Computed values

crystal & symmetry & system & functional & surface formation energy [J/m2] \\
\hline
SrPdCd2 & Cmcm & (170) surface & r²SCAN & 0.75 \\
Ti2NbC3 & Pnma & (203) surface & r²SCAN & 1.63 \\